DFT results

crystal, system, theory, remark, "minimum segregation energy over all sites, relative to the most stable bulk Al site (negative if bound) [eV]"
Mg impurity in a Σ3 [1-10](112) symmetric tilt boundary of FCC Al, 1.28 solute atoms per nm², r²SCAN, this method missed its lab check, -0.23